DFT results

TiSnTe₄ (space group P3m1, No. 156), (0001) biaxial strain, ε = +1.5% by TM => density of states N(E) averaged over approximately EF ± 0.2 eV 0.499 states/eV per atom